| Formula | Case | Method | Remark | Cu 2p3/2 core-level binding energy (CLBE, Fermi-level reference, aligned to one measured peak) [eV] | E_B(Cu 2p3/2) − E_B(substrate Cu 2p3/2) [eV] |
|---|---|---|---|---|---|
| bare Cu(111) surface | surface Cu atom (bonded to 9 Cu, and to B and Br of the adsorbate; 0.1 Å above the adsorbate-free surface's top heavy atom; one of 3 alike) beside intact adsorbed BBr3, coverage 1.14 per nm² | RPBE ΔSCF on r²SCAN+rVV10 geometries | its lab check passed, but had no case like this; at best metastable, as a reacted form is lower | 932.89 | 0.08 |